Computed values

* ordered Cd0.5Zn0.5Te (P-4m2): revPBE+D3(BJ) lowest zone-center optical phonon frequency (negative if imaginary) 33.81 1/cm
* GeSe2 (P-3m1): optB88-vdW lowest zone-center optical phonon frequency (negative if imaginary) 105.3 1/cm
* HfSiC2 (R3m): DFT-PBE theoretical electronic band gap 1.3 eV
* zinc-blende BeSe, -2% strain applied along the [110] axis: DFT (LDA) strain energy E_s 3.213 meV/atom, σ (uniaxial, tension positive) -3.055 GPa
* Al2B2As3P (P-6m2): PBE+D3(BJ) density of states N(E) averaged over approximately E_F ± 0.2 eV 0.395 states/eV per atom
* Co6Pd14Bi7 (R-3): DFT-PBE max. atomic spin moment m_s 1.730 μ_B
* ZrSnSe4, nanosheet: DFT-PBE work function Φ 5.9 eV
* Sr2MgWO6 (I4/m): DFT (LDA) volume per atom 12 A^3/atom